caesium uranyl nitrate (space group R-3c) / r²SCAN / shear modulus: 3.1 GPa / Young's modulus of elasticity: 8.5 GPa / Poisson ratio: 0.37 / ρ_calc: 3.70 g/cm³ / modulus of hydrostatic compression: 10.9 GPa / Ranganathan–Ostoja-Starzewski anisotropy index: 3.9
BaPdIn4 (space group Pmma) / r²SCAN / optical dielectric constant (real part, 633 nm): -8.3 / dielectric loss factor ε″ at 633 nm wavelength: 26
LiTl3V2Cl9 (space group C2/m) / HSE06 / maximum absolute site-projected moment within V spheres: 2.37 μ_B
K2CuMgCl5 (space group Cmc21) / r2SCAN+rVV10 / avg. Bader vol. (K): 19.9 Å^3 / avg. Bader vol. (Cu): 15.6 Å^3 / avg. Bader vol. (Mg): 5.7 Å^3 / avg. Bader vol. (Cl): 30.5 Å^3
Nb2CrFe (space group P4/mmm) / r²SCAN / distance between the nearest niobium and chromium atoms: 2.67 Å / distance between the nearest niobium and iron atoms: 2.68 Å
La3RuAl3Ge2 (space group P-62m) / r²SCAN / average volume per atom: 22.6 Å^3/atom
KBe2VF8 (space group R-3) / HSE06 / theoretical bandgap energy: 3.82 eV
TaRe3Be8 (space group P3m1) / r²SCAN / optical dielectric constant (real part, 633 nm): 4.9 / dielectric loss factor ε″ at 633 nm wavelength: 23